Calculated properties

| Compound | Space group | System | Theory | Remark | Surface energy per unit area [J m-2] | measured |
|---|---|---|---|---|---|---|
| ScCu2InO4 | C2/m | (010) surface plane, 4.9 Å film | PBEsol+U | doubtful: it includes the strain energy of another functional's geometry | 1.20 | - |
| Al4N3P | P3m1 | (11-20) surface plane, 8.2 Å film | PET-MAD-S 1.6 (machine-learned potential) | - | 1.17 | - |
| CaMg2Bi2 | P-3m1 | (11-20) surface plane, 9.5 Å film | GGA-PBEsol | - | 0.60 | - |
| RhCo | P-6m2 | (11-20) surface plane, 6.5 Å film | GGA-PBEsol | - | 2.75 | - |
| TlBi | F-43m | (110) surface, 4.8 Å film | r²SCAN | - | 0.20 | - |
| hcp Fe | P63/mmc | (0001) surface, 3.8 Å film | GGA-PBE | doubtful | 2.75 | Fe (δ, Im-3m): mean surface energy 1.91 J/m² (at melting point, in argon, zero creep) |
| MgFe2O3 | I4/mmm | (001) surface plane, 6.4 Å film | PET-OMat-S (machine-learned potential) | - | 0.63 | - |
| PdNiSi | P-62m | (10-10) surface plane, 5.3 Å film | PET-OMat-S (machine-learned potential) | - | 1.68 | - |
| AgCdIn | Fmmm | (110) surface plane, 9.3 Å film | AM05 | doubtful: it includes the strain energy of another functional's geometry | 0.79 | - |
| TaWN2 | Pmc21 | (010) surface plane, 5.8 Å film | GGA-PBE | - | 2.49 | - |
| GeSn2N4 | P21/m | (010) surface plane, 6.6 Å film | RPBE | doubtful: it includes the strain energy of another functional's geometry | 1.26 | - |
| BiSi2NbO8 | I-4m2 | (100) surface plane, 6.9 Å film | MACE-MPA-0 (machine-learned potential) | - | 0.45 | - |
| ordered AlP0.5Sb0.5 | R3m | (11-20) surface plane, 4.1 Å film | MACE-MPA-0 (machine-learned potential) | - | 0.48 | - |
| ordered Hf0.5Ti0.5B | Pmn21 | (100) surface plane, 4.7 Å film | GGA-PBEsol | - | 3.18 | - |
| ordered Mg0.5Zn0.5O | P3m1 | (11-20) surface plane, 6.5 Å film | LDA | doubtful: it includes the strain energy of another functional's geometry | 1.54 | - |
| ordered Si2.5Ge1.5C | I-4m2 | (100) surface plane, 7.2 Å film | GGA-PBEsol | - | 1.10 | - |
| alpha-quartz GeO2 | P3221 | (0001) surface plane, 5.8 Å film | rigid-ion Morse (force field) | - | 2.29 | - |
| Pt2B | P63/mmc | (10-10) surface, 10.2 Å film | MACE-MPA-0 (machine-learned potential) | doubtful: the cells may differ in a second way, such as a distortion that only some of them made, so their differences needn't come from the stated change | 1.11 | - |
| Hf3As2S3 | P-62m | (10-10) surface plane, 6.2 Å film | GGA-PBEsol | - | 1.74 | - |
| PdNiSi2 | P21/m | (010) surface, 5.1 Å film | GGA-PBEsol | - | 1.74 | - |
| Mg3P2 | P-3m1 | (11-20) surface plane, 6.2 Å film | vdW-DF-cx | doubtful: it includes the strain energy of another functional's geometry | 1.12 | - |
| CoPtNi | Imm2 | (010) surface plane, 8.9 Å film | EAM (force field) | - | 2.41 | - |
| LiBiI4 | Imma | (110) surface plane, 6.3 Å film | GGA-PBEsol | - | 0.19 | - |
| LiRh2As | Fm-3m | (110) surface plane, 6.2 Å film | r²SCAN | - | 1.10 | - |